Relaxed structures from a DFT study of these cases:
- an O vacancy with added 2 H near the interface of Al2O3 on In0.5Ga0.5As(110)
- an O vacancy near the interface of Al2O3 on In0.5Ga0.5As(110)

They can include metastable forms and reference structures, such as a clean host or a free molecule. Learned potentials proposed many of the starting structures, and made any amorphous part.

A periodic cell (Al60As54Ga30H6In24O89, charge +4), relaxed in r2SCAN:
263
Lattice="11.849 0 0 0 12.4576 0 0.4713 -0.3127 30.4117" pbc="T T T"
As 1.589 4.101 0.147
As 1.549 8.209 0.199
As 7.332 8.246 0.18
As 1.551 12.413 0.325
As 7.774 4.108 0.429
Ga 3.024 6.176 0.498
Ga 9.032 1.887 0.667
Ga 8.851 6.424 0.681
Ga 8.898 10.018 0.756
Ga 2.663 10.277 0.816
As 7.683 12.269 0.786
Ga 2.658 2.067 0.911
H 8.466 12.288 2.083
In 0.157 4.131 2.357
In 6.049 4.162 2.488
In 0.204 8.212 2.45
In 6.007 8.208 2.458
In 0.106 12.35 2.515
As 10.436 2.028 2.65
As 4.393 2.114 2.629
As 4.376 6.167 2.586
As 10.375 6.192 2.588
As 4.349 10.249 2.596
As 10.391 10.239 2.68
In 5.78 12.395 2.672
As 1.68 -0.042 4.631
As 7.546 -0.04 4.649
Ga 8.931 2.038 4.647
As 1.643 4.139 4.574
As 7.597 4.124 4.621
Ga 8.964 6.201 4.646
As 1.686 8.235 4.626
As 7.573 8.257 4.594
Ga 3.003 2.073 4.693
Ga 3.069 6.175 4.662
Ga 3.013 10.322 4.675
Ga 8.926 10.329 4.678
In 11.897 4.136 6.645
In 5.978 -0.012 6.731
In 11.904 -0.014 6.674
As 10.304 2.058 6.726
In 6.002 4.133 6.706
As 4.403 6.199 6.747
As 10.305 6.206 6.736
In 6 8.269 6.688
In 11.895 8.279 6.661
As 4.408 10.35 6.712
As 10.31 10.365 6.74
As 4.388 2.068 6.757
Ga 3.003 10.37 8.721
As 1.659 0.004 8.766
As 7.6 0.008 8.796
Ga 2.992 2.103 8.788
Ga 8.948 2.088 8.794
As 1.635 4.168 8.764
As 7.581 4.155 8.826
Ga 3.008 6.234 8.768
Ga 8.954 6.22 8.803
As 1.636 8.304 8.767
As 7.606 8.296 8.793
Ga 8.946 10.385 8.796
In 5.931 0.048 10.785
In 11.898 0.024 10.811
In 11.886 8.318 10.829
As 4.421 10.371 10.75
As 4.375 2.129 10.882
As 10.318 2.111 10.896
In 5.995 4.19 10.907
In 11.933 4.165 10.859
As 10.315 6.229 10.915
As 4.379 6.263 10.854
In 6.015 8.302 10.855
As 10.297 10.403 10.907
As 1.758 -0.015 12.846
Ga 3.083 10.358 12.765
As 7.527 0.127 12.874
Ga 8.943 2.152 12.943
Ga 3.038 6.244 12.894
As 1.626 8.356 12.944
Ga 8.802 10.473 12.866
Ga 3.09 2.091 12.971
As 1.714 4.166 12.956
Ga 8.954 6.286 12.972
As 7.556 8.33 13.017
As 7.566 4.224 13.062
In 11.909 0.05 14.767
As 4.558 10.415 14.76
As 10.459 2.168 14.983
In 12.004 4.267 15.02
As 4.327 6.228 15.01
In 11.86 8.49 15.024
In 6.185 0.004 15.096
As 10.35 6.33 15.089
In 5.996 8.236 15.13
As 9.954 10.727 15.104
As 4.432 2.067 15.154
In 6.004 4.146 15.192
Ga 2.974 10.504 16.529
Ga 2.616 6.516 16.733
As 8.373 12.033 16.712
As 1.626 0.136 16.931
Ga 2.806 2.301 17.002
As 7.958 3.715 17.07
Ga 9.013 5.962 17.138
As 1.449 8.705 17.182
Ga 9.801 1.793 17.348
As 1.409 4.407 17.338
Ga 9.135 9.765 17.311
As 7.463 7.917 17.352
H 4.139 10.987 17.692
O 3.553 6.683 18.367
H 7.333 3.831 18.453
O 10.725 2.996 18.561
Al 3.865 -0.158 18.739
O 3.679 1.614 18.701
H 0.721 10.147 18.688
Al 0.367 0.04 18.949
O 10.572 0.597 18.923
O 10.009 5.778 18.982
O 5.12 4.179 19.134
Al 11.34 4.582 19.202
Al 3.889 5.341 19.431
O 5.542 12.143 19.35
O 5.181 9.051 19.456
Al 10.097 9.242 19.505
O 0.675 10.749 19.506
Al 3.922 7.889 19.589
Al 7.044 8.609 19.766
Al 4.182 2.76 19.957
O 8.848 8.068 20.04
Al 10.93 1.993 20.101
O 3.373 11.155 20.116
O 0.848 1.239 20.242
O 2.898 4.082 20.199
O 7.178 10.338 20.199
Al 8.964 6.326 20.317
Al 5.256 10.607 20.31
O 6.043 2.374 20.403
Al 6.371 4.11 20.409
O 2.396 8.397 20.412
O 7.395 5.561 20.541
O 0.859 5.687 20.488
O 11.434 8.275 20.509
Al 2.029 10.145 20.547
Al 6.315 0.687 20.56
O 4.553 6.567 20.554
O 10.971 3.734 20.801
H 10.796 7.579 20.76
O 10.03 10.506 20.811
Al 1.081 7.324 21.04
O 7.979 0.415 21.073
Al 8.395 11.133 21.174
O 3.607 2.017 21.524
Al 1.816 4.546 21.518
O 6.74 7.998 21.487
Al 1.89 1.657 21.631
O 10.343 1.278 21.689
Al 5.951 6.396 21.654
O 5.33 0.261 21.917
O 5.542 4.571 21.912
O 9.931 6.146 21.872
O 1.164 10.001 22.093
Al 11.177 10.078 22.101
O 5.102 10.155 22.065
Al 10.264 4.36 22.272
Al 8.561 1.538 22.376
O 1.232 3.109 22.401
O 8.818 3.376 22.626
Al 6.584 9.317 22.689
O 7.9 10.543 22.739
O 1.359 0.449 22.844
O 2.713 5.369 22.786
O 0.691 7.15 22.788
Al 11.36 0.533 22.94
Al 4.961 1.866 22.858
Al 4.745 11.562 23.142
O 6.789 2.065 23.189
O 5.226 6.611 23.223
Al 10.756 7.185 23.16
O 10.504 8.906 23.207
O 10.981 11.341 23.337
Al 4.51 4.975 23.443
O 11.318 4.532 23.666
Al 1.93 9.593 23.706
O 8.949 0.545 23.846
O 2.924 8.152 23.883
O 4.1 0.664 24.003
O 4.43 3.276 23.985
Al 7.587 3.426 24.027
Al 2.077 6.545 24.014
O 3.175 10.842 24.071
O 11.295 1.702 24.241
Al 0.63 3.064 24.202
O 6.139 11.628 24.199
O 6.153 8.731 24.277
Al 2.339 0.505 24.375
Al 7.905 11.556 24.352
Al 4.574 7.651 24.47
O 6.687 4.696 24.706
O 10.165 6.717 24.712
Al 10.68 10.088 24.683
O 2.13 2.201 24.841
O 0.677 9.72 24.906
O 3.677 5.96 24.972
Al 9.764 1.528 25.106
O 8.865 10.273 25.103
O 8.781 2.983 25.314
Al 11.303 5.323 25.322
O 0.963 6.381 25.442
Al 3.735 2.704 25.513
Al 5.713 0.167 25.604
O 12.162 3.803 25.81
Al 3.221 10.906 25.926
O 2.078 -0.213 25.977
O 7.479 0.131 25.98
Al 6.563 8.46 25.997
O 7.538 6.951 26.093
O 4.825 8.134 26.207
O 4.944 1.623 26.325
Al 6.811 5.288 26.349
Al 9.289 6.977 26.256
O 4.836 11.252 26.383
O 10.775 10.214 26.459
O 3.032 3.891 26.701
Al 3.8 5.532 26.72
O 10.082 1.428 26.797
O 10.232 5.581 26.798
O 2.487 9.607 26.831
Al 0.637 9.86 26.825
Al 8.983 10.024 26.909
Al 8.951 3.021 27.148
O 7.108 9.755 27.056
Al 1.353 3.605 27.248
O 5.379 5.416 27.214
Al 1.192 6.758 27.216
O 9.43 8.299 27.394
O 7.734 4.288 27.489
O 2.905 6.88 27.49
O 12.137 8.203 27.628
Al 3.712 8.486 27.593
Al 7.852 0.246 27.724
Al 1.745 0.276 27.782
O 0.929 1.918 27.763
Al 5.703 10.616 27.849
O 0.51 11.413 27.945
O 0.749 5.186 27.956
O 9.074 11.449 28.012
Al 4.899 1.19 28.166
Al 11.073 1.81 28.218
O 7.961 1.926 28.168
O 6.192 -0.181 28.321
O 3.362 0.476 28.267
O 10.371 3.441 28.312
Al 10.867 5.131 28.405
O 4.659 9.495 28.616
Al 10.678 8.192 28.713
Al 6.929 3.294 28.846
Al 10.739 11.443 28.817
O 5.387 2.588 29.003
O 10.521 6.528 29.401
O 10.686 0.677 29.476
O 10.586 9.783 29.524
H 4.571 5.878 29.77

A periodic cell (Al60As54Ga30H6In24O89, charge +4), relaxed in r2SCAN:
263
Lattice="11.849 0 0 0 12.4576 0 0.4713 -0.3127 30.4117" pbc="T T T"
As 1.578 4.099 0.15
As 1.537 8.207 0.203
As 7.327 8.257 0.175
As 1.539 12.407 0.329
As 7.767 4.118 0.418
Ga 3.012 6.173 0.504
Ga 9.031 1.903 0.657
Ga 8.848 6.434 0.663
Ga 8.899 10.027 0.746
Ga 2.648 10.273 0.832
As 7.684 12.279 0.782
Ga 2.643 2.063 0.916
H 8.47 12.294 2.076
In 0.146 4.127 2.362
In 6.041 4.154 2.485
In 0.196 8.207 2.458
In 6.001 8.202 2.457
In 0.095 12.346 2.524
As 4.383 2.105 2.633
As 4.368 6.16 2.591
As 10.362 6.19 2.584
As 4.339 10.241 2.609
As 10.424 2.025 2.655
As 10.381 10.234 2.684
In 5.774 12.387 2.67
As 1.631 4.125 4.582
As 7.584 4.108 4.627
Ga 8.952 6.187 4.648
As 1.675 8.22 4.639
As 7.559 8.243 4.604
As 1.667 12.401 4.647
Ga 8.92 2.023 4.657
Ga 2.993 2.059 4.702
Ga 3.061 6.161 4.671
Ga 3.002 10.308 4.691
Ga 8.915 10.314 4.683
As 7.533 12.402 4.656
In 5.965 -0.036 6.74
In 11.893 -0.037 6.696
As 10.29 2.034 6.742
In 5.99 4.109 6.718
In 11.885 4.113 6.656
As 10.289 6.182 6.745
In 5.988 8.246 6.702
In 11.883 8.254 6.676
As 4.393 10.327 6.735
As 4.373 2.045 6.772
As 4.39 6.175 6.76
As 10.297 10.341 6.751
Ga 2.988 10.338 8.747
As 1.641 -0.028 8.798
As 7.584 -0.025 8.812
Ga 2.976 2.071 8.806
Ga 8.934 2.054 8.814
As 1.617 4.136 8.781
As 7.566 4.121 8.847
Ga 2.995 6.201 8.783
Ga 8.937 6.188 8.817
As 1.619 8.27 8.79
As 7.59 8.266 8.814
Ga 8.933 10.353 8.808
In 5.916 0.007 10.805
As 4.402 10.331 10.783
In 11.885 -0.016 10.854
As 4.357 2.086 10.903
As 10.3 2.067 10.925
In 5.981 4.143 10.935
In 11.914 4.125 10.878
As 4.368 6.22 10.869
As 10.289 6.186 10.938
In 5.999 8.264 10.881
In 11.867 8.273 10.855
As 10.282 10.362 10.922
Ga 3.058 10.306 12.796
As 1.741 -0.063 12.9
As 7.498 0.072 12.906
Ga 3.027 6.196 12.908
Ga 8.791 10.431 12.881
Ga 3.077 2.042 12.998
Ga 8.929 2.091 12.979
As 1.7 4.12 12.972
Ga 8.922 6.23 12.995
As 1.603 8.304 12.976
As 7.545 4.158 13.105
As 7.54 8.289 13.053
As 4.487 10.352 14.822
In 11.927 -0.016 14.857
As 10.467 2.107 15.019
In 11.995 4.219 15.041
As 4.335 6.163 15.017
In 6.154 -0.08 15.133
As 10.325 6.274 15.1
In 11.825 8.438 15.054
As 9.946 10.674 15.115
As 4.387 1.984 15.196
In 5.976 4.059 15.238
In 5.962 8.193 15.154
Ga 2.925 10.461 16.627
Ga 2.618 6.472 16.718
As 8.371 11.989 16.718
Ga 2.743 2.241 17.041
As 1.545 0.041 17.117
As 7.967 3.645 17.121
Ga 9.034 5.887 17.163
As 1.414 8.612 17.214
As 1.424 4.381 17.335
Ga 9.099 9.733 17.319
Ga 9.863 1.799 17.403
As 7.476 7.85 17.401
H 4.128 10.957 17.714
O 3.564 6.675 18.349
H 7.415 3.753 18.541
O 10.782 3.062 18.56
Al 3.798 -0.146 18.73
O 3.664 1.636 18.712
O 10.057 5.813 18.946
O 10.526 0.667 18.97
O 5.171 4.186 19.121
H 0.359 8.379 19.088
Al 12.132 -0.009 19.186
Al 11.414 4.635 19.229
O 5.489 12.167 19.33
Al 3.953 5.354 19.412
O 5.097 9.098 19.423
Al 10.211 9.298 19.442
Al 3.879 7.891 19.575
Al 6.863 8.654 19.683
Al 4.203 2.78 19.953
O 11.664 8.303 19.974
Al 10.92 2.089 20.114
O 3.328 11.159 20.095
O 2.949 4.122 20.195
O 8.96 8.086 20.221
O 7.117 10.347 20.155
O 0.463 10.987 20.168
O 0.815 1.386 20.262
Al 9.074 6.256 20.334
Al 5.168 10.654 20.311
O 6.041 2.381 20.416
Al 6.425 4.111 20.394
O 0.864 5.658 20.44
O 2.391 8.394 20.39
Al 6.288 0.688 20.542
O 7.46 5.572 20.515
O 4.623 6.597 20.509
Al 1.977 10.164 20.575
O 10.898 3.806 20.812
O 9.927 10.454 20.77
Al 1.022 7.328 20.963
O 7.956 0.423 21.053
H 8.863 8.382 21.145
Al 8.346 11.139 21.122
O 6.768 8.034 21.43
O 3.609 2.047 21.519
Al 1.87 4.586 21.518
Al 1.887 1.722 21.634
Al 5.998 6.404 21.628
O 10.32 1.341 21.687
O 5.302 0.24 21.894
O 5.621 4.592 21.907
O 9.909 6.145 21.922
Al 11.364 10.296 21.881
O 5.059 10.151 22.054
O 1.29 9.888 22.178
Al 10.23 4.377 22.318
Al 8.543 1.546 22.361
O 1.238 3.176 22.412
O 8.776 3.391 22.632
O 0.71 7.112 22.712
Al 6.544 9.338 22.661
O 7.86 10.546 22.687
O 1.366 0.51 22.839
Al 4.946 1.858 22.844
O 2.79 5.387 22.772
Al 11.367 0.608 22.917
O 10.608 8.995 22.949
Al 10.8 7.269 23.081
O 6.77 2.046 23.187
O 5.289 6.638 23.2
O 11.044 11.4 23.246
Al 4.724 11.561 23.15
Al 4.624 4.981 23.477
O 11.291 4.541 23.694
Al 1.999 9.56 23.745
O 8.953 0.542 23.82
O 2.977 8.123 23.903
O 4.081 0.67 23.984
O 4.442 3.272 23.968
Al 7.544 3.422 24.02
Al 2.13 6.539 23.981
O 3.223 10.823 24.104
O 11.286 1.744 24.243
Al 0.629 3.102 24.215
O 6.144 11.648 24.179
O 6.173 8.751 24.257
Al 7.913 11.546 24.305
Al 2.328 0.546 24.372
Al 4.62 7.645 24.469
Al 10.728 10.095 24.539
O 6.626 4.699 24.697
O 10.254 6.864 24.677
O 2.134 2.235 24.851
O 0.695 9.681 24.881
O 3.758 5.949 24.969
O 8.887 10.241 25.004
Al 9.745 1.534 25.092
O 8.741 2.979 25.3
Al 11.344 5.389 25.295
O 1.022 6.407 25.414
Al 3.749 2.726 25.507
Al 5.748 0.181 25.595
O 12.191 3.857 25.813
Al 3.245 10.944 25.937
O 2.073 -0.195 25.963
O 7.515 0.129 25.961
O 7.576 6.973 26.045
Al 6.601 8.491 25.971
Al 9.331 7.05 26.2
O 4.87 8.15 26.198
O 4.962 1.634 26.306
Al 6.829 5.322 26.34
O 10.795 10.286 26.341
O 4.863 11.281 26.383
O 3.063 3.914 26.709
Al 3.839 5.552 26.728
O 10.246 5.634 26.74
O 10.089 1.467 26.781
O 2.503 9.635 26.82
Al 0.634 9.891 26.772
Al 9.033 10.075 26.827
O 7.148 9.795 27.013
Al 8.956 3.039 27.128
Al 1.374 3.643 27.249
O 5.418 5.462 27.239
Al 1.221 6.801 27.194
O 9.461 8.36 27.353
O 7.749 4.311 27.469
O 2.934 6.911 27.474
O 12.145 8.239 27.596
Al 3.743 8.515 27.566
Al 7.877 0.263 27.709
Al 1.741 0.299 27.765
O 0.937 1.949 27.754
Al 5.743 10.632 27.833
O 0.762 5.234 27.942
O 0.504 11.436 27.928
O 9.11 11.471 27.977
Al 4.906 1.197 28.149
O 3.363 0.488 28.247
Al 11.079 1.849 28.204
O 7.969 1.946 28.151
O 6.218 -0.162 28.31
O 10.377 3.485 28.283
Al 10.869 5.176 28.356
O 4.695 9.511 28.595
Al 10.688 8.228 28.688
Al 6.932 3.313 28.823
Al 10.751 11.474 28.821
O 5.391 2.603 28.975
O 10.509 6.561 29.364
O 10.686 0.716 29.466
O 10.595 9.808 29.519
H 4.559 5.873 29.776

A periodic cell (Al60As54Ga30H6In24O89, charge +4), relaxed in r2SCAN:
263
Lattice="11.849 0 0 0 12.4576 0 0.4713 -0.3127 30.4117" pbc="T T T"
As 1.6 4.111 0.148
As 1.554 8.216 0.193
As 7.331 8.235 0.175
As 1.563 12.426 0.321
As 7.771 4.094 0.416
Ga 3.03 6.187 0.495
Ga 9.032 1.871 0.651
Ga 8.851 6.408 0.661
Ga 8.903 9.999 0.745
Ga 2.672 10.284 0.799
As 7.688 12.255 0.788
Ga 2.673 2.082 0.907
H 8.48 12.272 2.08
In 0.162 4.139 2.348
In 0.206 8.219 2.437
In 6.053 4.172 2.471
In 6.01 8.218 2.451
In 0.111 12.357 2.502
As 10.44 2.034 2.631
As 4.402 2.124 2.63
As 4.382 6.179 2.583
As 10.376 6.199 2.576
As 4.354 10.26 2.59
As 10.395 10.246 2.673
In 5.785 12.404 2.663
As 1.684 -0.025 4.623
As 7.549 -0.02 4.645
Ga 8.936 2.058 4.621
As 7.603 4.144 4.603
As 1.648 4.157 4.566
Ga 8.969 6.221 4.631
As 1.688 8.254 4.616
As 7.578 8.278 4.589
Ga 3.006 2.091 4.685
Ga 3.071 6.195 4.653
Ga 3.017 10.339 4.664
Ga 8.93 10.35 4.67
In 11.902 4.168 6.631
In 11.896 8.312 6.645
In 5.98 0.016 6.724
In 11.909 0.014 6.662
As 10.312 2.086 6.695
In 6 4.164 6.677
As 4.405 6.233 6.739
As 10.31 6.237 6.724
In 6.004 8.301 6.678
As 4.41 10.379 6.709
As 10.312 10.397 6.739
As 4.39 2.097 6.752
Ga 8.954 2.128 8.748
Ga 3.005 10.411 8.717
As 1.658 0.042 8.762
As 7.603 0.051 8.793
Ga 2.993 2.14 8.78
As 1.64 4.209 8.752
As 7.586 4.194 8.79
Ga 3.007 6.281 8.755
Ga 8.955 6.261 8.784
As 1.633 8.348 8.756
As 7.612 8.34 8.787
Ga 8.948 10.428 8.794
In 5.936 0.097 10.784
In 11.899 0.067 10.808
As 10.321 2.16 10.838
In 5.982 4.243 10.849
In 11.937 4.22 10.842
As 4.391 6.328 10.833
In 6.025 8.364 10.849
In 11.877 8.377 10.812
As 4.426 10.427 10.753
As 4.374 2.173 10.877
As 10.315 6.281 10.903
As 10.286 10.457 10.924
Ga 8.918 2.222 12.848
Ga 3.109 10.433 12.78
As 1.745 0.04 12.861
As 7.515 0.182 12.897
As 1.754 4.25 12.92
Ga 3.067 6.338 12.878
Ga 8.942 6.35 12.946
As 1.647 8.432 12.906
Ga 8.802 10.536 12.899
Ga 3.079 2.14 12.963
As 7.546 4.29 13
As 7.549 8.393 13.03
In 11.88 0.085 14.779
As 10.51 2.281 14.774
As 4.535 10.463 14.825
In 5.894 4.229 15.046
In 12.04 4.374 14.965
As 4.298 6.331 15.032
In 11.945 8.495 15.013
In 6.166 0.078 15.122
As 10.353 6.407 15.056
As 4.396 2.111 15.162
In 6.027 8.312 15.175
As 9.923 10.814 15.17
Ga 2.909 10.483 16.586
Ga 2.566 6.526 16.775
As 8.437 12.178 16.764
As 1.58 0.13 16.948
As 7.827 3.99 16.94
Ga 9.557 2.235 16.976
Ga 2.776 2.276 17.025
Ga 9.053 6.12 17.133
As 1.362 4.369 17.328
As 1.369 8.672 17.257
As 7.584 8.096 17.384
Ga 9.354 9.848 17.459
H 4.099 10.991 17.7
H 7.284 3.888 18.341
O 3.552 6.653 18.376
H 9.971 0.178 18.513
O 10.587 2.827 18.522
O 3.661 1.591 18.709
Al 3.849 -0.184 18.777
O 9.988 5.717 18.919
Al 0.52 -0.026 19.06
O 5.14 4.147 19.147
Al 11.295 4.496 19.145
O 10.637 0.327 19.209
Al 3.918 5.319 19.44
Al 10.94 9.715 19.416
O 5.519 12.115 19.37
O 5.151 9.025 19.465
Al 3.891 7.856 19.627
O 0.596 10.777 19.664
Al 6.989 8.609 19.776
Al 4.184 2.74 19.966
Al 10.897 1.946 20.132
O 8.805 8.003 20.103
O 3.328 11.111 20.109
O 0.843 1.306 20.229
O 2.899 4.075 20.186
O 7.144 10.321 20.222
Al 9.037 6.242 20.329
Al 5.212 10.581 20.336
O 6.056 2.339 20.401
Al 6.382 4.076 20.442
O 2.371 8.333 20.414
O 7.429 5.512 20.53
O 0.803 5.66 20.457
O 4.595 6.538 20.547
Al 6.312 0.648 20.58
O 11.506 8.517 20.649
Al 1.968 10.078 20.553
O 10.905 3.685 20.742
O 10.022 10.495 20.823
H 9.129 8.462 20.892
Al 0.921 7.335 20.991
O 7.985 0.378 21.071
Al 8.404 11.086 21.174
O 3.607 2.006 21.529
Al 1.801 4.566 21.496
O 6.724 7.986 21.504
Al 1.883 1.67 21.646
O 10.348 1.257 21.723
Al 5.969 6.367 21.673
O 5.314 0.227 21.927
O 5.555 4.543 21.926
O 9.903 6.042 21.895
Al 11.233 9.904 22.05
O 5.067 10.126 22.085
O 1.248 9.986 22.172
Al 10.251 4.285 22.27
Al 8.559 1.484 22.393
O 1.213 3.12 22.385
O 8.801 3.314 22.621
Al 6.551 9.299 22.711
O 7.885 10.5 22.738
O 1.365 0.435 22.831
O 2.727 5.339 22.776
O 0.673 7.066 22.777
Al 11.361 0.439 22.944
Al 4.956 1.835 22.873
Al 10.743 7.122 23.122
O 6.783 2.012 23.206
O 5.234 6.577 23.237
O 10.472 8.836 23.229
Al 4.728 11.534 23.164
O 11.002 11.241 23.299
Al 4.493 4.948 23.446
O 11.29 4.444 23.67
Al 1.959 9.568 23.742
O 8.955 0.485 23.853
O 2.926 8.111 23.913
O 4.096 0.642 24.015
O 4.434 3.248 23.991
Al 7.588 3.377 24.035
Al 2.058 6.516 23.986
O 3.192 10.823 24.119
Al 0.614 3.013 24.198
O 6.136 11.595 24.203
O 11.309 1.619 24.251
O 6.136 8.703 24.296
Al 2.332 0.468 24.376
Al 7.904 11.505 24.354
Al 4.567 7.605 24.49
O 6.707 4.657 24.712
O 10.156 6.646 24.688
Al 10.682 10.036 24.66
O 2.128 2.171 24.829
O 0.685 9.666 24.928
O 3.678 5.916 24.973
Al 9.775 1.47 25.113
O 8.856 10.222 25.102
O 8.788 2.925 25.313
Al 11.291 5.273 25.307
O 0.958 6.325 25.428
Al 3.733 2.667 25.512
Al 5.72 0.135 25.61
O 12.146 3.752 25.81
O 2.072 -0.231 25.989
O 7.482 0.092 25.987
Al 6.561 8.425 26.009
Al 3.225 10.894 25.964
O 7.535 6.915 26.096
Al 9.291 6.938 26.23
O 4.829 8.085 26.23
O 4.947 1.591 26.333
Al 6.811 5.252 26.35
O 10.772 10.192 26.45
O 4.847 11.225 26.402
O 3.028 3.852 26.703
Al 3.799 5.494 26.719
O 10.085 1.386 26.807
O 10.229 5.546 26.792
Al 0.634 9.826 26.817
O 2.491 9.586 26.854
Al 8.986 9.989 26.901
Al 8.952 2.979 27.146
O 7.11 9.717 27.07
Al 1.347 3.572 27.237
O 5.377 5.358 27.219
Al 1.188 6.718 27.193
O 9.435 8.26 27.376
O 7.737 4.248 27.486
O 2.898 6.843 27.489
O 12.139 8.164 27.621
Al 3.709 8.451 27.605
Al 7.852 0.208 27.73
Al 1.741 0.247 27.793
O 0.932 1.892 27.779
Al 5.71 10.579 27.864
O 0.746 5.15 27.95
O 0.508 11.382 27.952
O 9.072 11.41 28.016
Al 4.9 1.15 28.171
Al 11.075 1.778 28.223
O 7.96 1.89 28.173
O 6.198 -0.217 28.34
O 3.365 0.429 28.267
O 10.368 3.407 28.317
Al 10.863 5.098 28.395
O 4.658 9.462 28.63
Al 10.676 8.158 28.696
Al 6.924 3.26 28.838
Al 10.737 11.41 28.808
O 5.386 2.545 29.017
O 10.517 6.496 29.396
O 10.683 0.645 29.481
O 10.584 9.746 29.518
H 4.583 5.892 29.773
